First-principles data

Cu2MgO4 in No. 141 was studied in r²SCAN, where its density equals 4.56 g/cm³, its energy above competing phases equals 53 meV/atom and its cohesive energy equals 4.21 eV/atom.

HfZr2N4 in No. 62 was studied in r²SCAN, where its density equals 8.05 g/cm³, its energy above competing phases equals -7 meV/atom and its cohesive energy equals 7.11 eV/atom.

Mo2OsB2 in Pnnm was studied in r²SCAN, where its density equals 12.08 g/cm³, its energy above competing phases equals 49 meV/atom, its cohesive energy equals 6.69 eV/atom and its states at Fermi level equals 0.56 per eV per atom.

NbTe16Se7O56 in No. 8 was studied in HSE06+D3, where its density equals 4.94 g/cm³ and its energy above competing phases equals 62 meV/atom.

Within r²SCAN, YRh3In2 in No. 164 is found to have a density of 9.94 g/cm³, an energy above competing phases of 11 meV/atom, a cohesive energy of 4.92 eV/atom and a states at Fermi level of 0.30 per eV per atom.

Within r²SCAN, LiErO2 in P21/c is found to have a density of 6.88 g/cm³ and an energy above competing phases of 12 meV/atom.

Ti4CuGa5 in P4/mmm was studied in r²SCAN, where its density equals 6.70 g/cm³, its energy above competing phases equals 42 meV/atom, its cohesive energy equals 4.12 eV/atom and its states at Fermi level equals 0.51 per eV per atom.

Within r²SCAN, Cu2ScO4 in No. 15 is found to have a density of 5.67 g/cm³, an energy above competing phases of 4 meV/atom and a cohesive energy of 5.13 eV/atom.

NaBaGe in No. 63 was studied in r²SCAN, where its density equals 3.65 g/cm³, its energy above competing phases equals 25 meV/atom, its cohesive energy equals 2.79 eV/atom and its states at Fermi level equals 0.36 per eV per atom.

Within r²SCAN, TmBi2O4Br in No. 123 is found to have a density of 8.87 g/cm³ and an energy above competing phases of -59 meV/atom.

Within r²SCAN, Lu2In in P63/mmc is found to have a density of 9.91 g/cm³, an energy above competing phases of -10 meV/atom, a cohesive energy of 4.10 eV/atom and a states at Fermi level of 0.93 per eV per atom.

HgCd2 in No. 139 was studied in r²SCAN, where its density equals 10.32 g/cm³, its energy above competing phases equals -2 meV/atom, its cohesive energy equals 0.87 eV/atom and its states at Fermi level equals 0.28 per eV per atom.